[r²SCAN+U] orthorhombic nickel titanium trioxide in Imm2, orthorhombic: ΔHf = -2.40 eV per atom; vs expt.: NiTiO3 (R-3): formation enthalpy = -1202.4 kJ/mol (298 K)
[DFT-r2SCAN] trigonal LuAsOBr in P3̄m1, trigonal: magnetic moment = 0.00 μB per atom
[DFT-PBE] tetragonal CrGeWO₆ in P4₂nm, tetragonal: ΔHf = -1.85 eV per atom
[DFT-PBE] tetragonal PbAu₂O₄ in I4₁/a, tetragonal: theoretical VBM–CBM gap = 0.52 eV
[PBEsol+DMFT at 600 K, paramagnetic] perovskite CdVO3 in Pnma, double counting: following, kelvin: 600: theoretical paramagnetic-phase band gap from dynamical mean-field theory = 0.0 eV, effective mass enhancement from dynamical mean-field theory = 2.7, DMFT electronic specific heat coefficient per formula unit = 19.9 mJ/(mol K²), largest long-lived local moment along one axis in paramagnetic DMFT = 0.7 μ_B, maximum root-mean-square z component of the instantaneous local moment in DMFT = 1.58 μ_B
[DFT-r2SCAN] ZrAl3C3 in P-6m2: crystallographic density Dx = 4.23 g/cm3, E_compound − E_competing phases = 39 meV atom⁻¹, E_coh = 6.04 eV per atom, N(EF) = 0.16 per eV per atom
[DFT-PBE] cubic dicesium oxide in Fm3̄m, cubic: ΔHf = -0.87 eV per atom; vs expt.: Cs2O (R-3m): formation enthalpy = -82.1 kcal/mol, or -1.19 eV/atom (298 K)
[vdW-DF3-opt2] monoclinic niobium oxide tribromide in C2, monoclinic, spin-restricted: crystallographic density Dx = 4.12 g/cm3